HSE06-D3(BJ)//r2SCAN+rVV10 with a ωB97M-V cluster correction predicts that the reaction N-H* + Y(MeCp)3 → N-Y(MeCp)2* + MeCpH (first ligand exchange) on β-Si3N4(0001) with 6.0 NH2 and 6.0 NH per nm² (1.50 nm² cell) (remark: r2SCAN+rVV10 missed its lab check on barriers) has an E(TS) − E(adsorbed reactants) of 2.00 eV, a transition state energy ETS referenced to the non-interacting reactants of 0.80 eV, a backward activation energy from the adsorbed product complex of 0.96 eV and an overall activation energy (maximum energy increase from any state to any later state, including desorption) of 2.00 eV.